DFT results

Task: estimate the rev-vdW-DF2 with spin-orbit coupling result for a bilayer of GaSe-type Ga2SeTe (Se-Ga-Ga-Te from the bottom) in AbbA CbbC stacking (sites lettered from the bottom, anions in capitals) (remark: not checked against measurements).
Answer: valence band maximum relative to the vacuum above (at Γ) -4.721 eV, share of the valence band maximum on layer 1 from the bottom 100 %, share of the valence band maximum on layer 2 from the bottom 0.00 %, conduction band minimum relative to the vacuum above (at Γ) -4.151 eV, share of the conduction band minimum on layer 1 from the bottom 24 % and share of the conduction band minimum on layer 2 from the bottom 76 %

Q: What does rev-vdW-DF2 with spin-orbit coupling give for a parallel two-layer stack with SnSe₂ (AbC) below and MgBr₂ (AbC) above (sites lettered from the bottom, anions in capitals, strained to a common lattice) (remark: not checked against measurements)?
A: The valence band maximum relative to the vacuum above (at Γ) is -5.938 eV, the share of the valence band maximum on layer 1 from the bottom is 100 %, the share of the valence band maximum on layer 2 from the bottom is 0.00 %, the conduction band minimum relative to the vacuum above (at M) is -5.274 eV, the share of the conduction band minimum on layer 1 from the bottom is 98 % and the share of the conduction band minimum on layer 2 from the bottom is 2 %.

Task: estimate the LDA result for AP-AlS/HfS₂ with GaSe-type AlS above HfS₂, AbC BaaB stacking (sites lettered from the bottom, anions in capitals, strained to a common lattice) (remark: not checked against measurements).
Answer: valence band maximum relative to the vacuum above -6.285 eV and conduction band minimum relative to the vacuum above -5.473 eV

Task: estimate the r2SCAN+rVV10 result for monolayer α-In₂Se₃-type In₂Se₂Te whose planes run Se, In, Se, In, Te from the bottom (the polar form is the one with its fourfold metal below, in the reversed form with its fourfold metal above, on the polar form's lattice) (remark: not checked against measurements).
Answer: valence band maximum relative to the vacuum above (at 0.36 of the way from Γ to M) -5.284 eV and conduction band minimum relative to the vacuum above (at Γ) -3.520 eV

Q: What does LDA give for a parallel bilayer of CdI2-type ZnBr2 in AbC AbC stacking (sites lettered from the bottom, anions in capitals) (remark: not checked against measurements)?
A: The valence band maximum relative to the vacuum above is -6.989 eV and the conduction band minimum relative to the vacuum above is -3.706 eV.

Task: estimate the LDA result for an antiparallel bilayer of Bi2SeTe2 in AbCaB CbAcB stacking (sites lettered from the bottom, anions in capitals) (remark: not checked against measurements).
Answer: valence band maximum relative to the vacuum above -5.233 eV and conduction band minimum relative to the vacuum above -4.757 eV

Q: What does r2SCAN+rVV10 give for a parallel bilayer of Bi2Te3 in AbCaB CaBcA stacking (sites lettered from the bottom, anions in capitals) (remark: not checked against measurements)?
A: The valence band maximum relative to the vacuum above (at 0.04 of the way from Γ to K) is -5.272 eV, the share of the valence band maximum on layer 1 from the bottom is 50 %, the share of the valence band maximum on layer 2 from the bottom is 50 %, the conduction band minimum relative to the vacuum above (at Γ) is -4.372 eV, the share of the conduction band minimum on layer 1 from the bottom is 50 % and the share of the conduction band minimum on layer 2 from the bottom is 50 %.

Q: What does r2SCAN+rVV10 give for monolayer AlSe isostructural with GaSe, on a monolayer of polar Ga₂Se₃ isostructural with α-In₂Se₃ (1×1 on 1×1 cells, the polar layer strained to fit, the polar layer's dipole away from GaSe-type AlSe, which lies on its sixfold side) (remark: not checked against measurements)?
A: The valence band maximum relative to the vacuum above (at 0.29 of the way from Γ to K) is -5.956 eV, the share of the valence band maximum on layer 1 from the bottom is 15 %, the share of the valence band maximum on layer 2 from the bottom is 85 %, the conduction band minimum relative to the vacuum above (at M) is -4.775 eV, the share of the conduction band minimum on layer 1 from the bottom is 98 % and the share of the conduction band minimum on layer 2 from the bottom is 2 %.